First-principles data

| compound | case | method | smallest separation between any oxygen atom and another atom [Å] |
|---|---|---|---|
| alpha-O | starting from the C2/m structure | r2SCAN+D3(BJ) | 1.206 |